Task: estimate the MACE-MPA-0 (machine-learned potential) result for W₂Ti (space group I4/mmm).
Answer: mean atomic volume 16.2 Å^3/atom